Simulation summary

In experiments on AgNO3 (Pbca), the refractive index is 1.729 (at 589 nm). r²SCAN+D4 predicts that rhombohedral AgNO3 (R-3c) has a relative permittivity εr (electronic contribution, averaged over directions) of 3.476, a long-wavelength refractive index n∞ averaged over polarisation directions of 1.865 and a Δn (ne − no) of -0.383.